[PBEsol ΔSCF on r2SCAN+rVV10 geometries] bare α-quartz SiO2(0001), closed by siloxane bridges, C atom (in C3H8N; bonded to 3 H and C) of the adsorbed product of the step Hf(NEtMe)4 → Hf(NEtMe)3* + NEtMe*, coverage 0.70 per nm² (remark: not checked against measurements; the product may have lower forms): ΔBE(C 1s) vs. C bonded to 3 H and 1 C in Hf(NEtMe)4(g) = 0.73 eV
[LAK] interstitial C in a heterostructure of amorphous Al₂O₃ between TiN(001) electrodes carrying 5.2 extra O per square nanometre, separation of 1.9 Å from the electrode's top atomic plane facing interface 1, areal concentration 8.6×10¹³ cm⁻² (remark: one site in one model): number of electrons donated to the metal gate by the defect, Bader partitioning = 0.68, carbon Bader charge = 1.03 e